compound	symmetry	case	theory	result
LaSrPSe	R3m, #160	-	TASK	computed maximum gap around the Fermi energy 1.940 eV; computed energy gap between occupied and unoccupied states 1.940 eV
(100)-oriented RhRuSrP2 surface	I-4m2, #119	3.9 Å thick film	HSE03	computed bandgap energy 0.00 eV